| crystal | symmetry | theory | result |
|---|---|---|---|
| NiReF6 | #2 | r2SCAN+U+rVV10 | magnetization M 0.00 Bohr magnetons per atom |
| CsSbBrF3 | #2 | DFT (r2SCAN) | 11 component of the elastic stiffness tensor in Voigt notation 21.3 GPa; 12 component of the elastic stiffness tensor in Voigt notation 9.9 GPa; 13 component of the elastic stiffness tensor in Voigt notation 11.3 GPa; 22 component of the elastic stiffness tensor in Voigt notation 23.5 GPa; 23 component of the elastic stiffness tensor in Voigt notation 11.6 GPa; 33 component of the elastic stiffness tensor in Voigt notation 31.7 GPa |
| Mg5CuIn4 | P4/mmm | DFT (r2SCAN) | Cu-3d N(EF) per eV per Cu atom 0.051; In-5s N(EF) per eV per In atom 0.12; In-5p N(EF) per eV per In atom 0.42 |
| Ni2Pd5 | #15 | DFT (r2SCAN) | magnetization M 0.50 Bohr magnetons per atom |
| Tb3Mn2C6 | #176 | DFT (r2SCAN) | mean Bader effective charge QB of Tb 1.72 e; mean Bader effective charge QB of Mn 0.69 e; mean Bader effective charge QB of C -1.09 e |
| Li2CaSiSe4 | I-42m | DFT (r2SCAN) | calculated E_gap 2.27 eV |
| BaHfS3 | Pnma | DFT (r2SCAN) | mean Bader effective charge QB of Ba 1.50 e; mean Bader effective charge QB of Hf 2.26 e; mean Bader effective charge QB of S -1.25 e |
| Sc2FeRu5B2 | P4/mbm | DFT (r2SCAN) | minimum ruthenium–boron bond distance d_min 2.19 Å; minimum iron–ruthenium bond distance d_min 2.56 Å; minimum scandium–boron bond distance d_min 2.64 Å |